Simulation summary

Ca<sub>2</sub>OsAl<sub>3</sub> (space group P6<sub>3</sub>/mmc, hexagonal), temperature: 1500; PET-MAD, by classical dynamics; mean linear thermal expansion from 300 K to 1500 K in dynamics under a universal potential: 16.4 10⁻⁶/K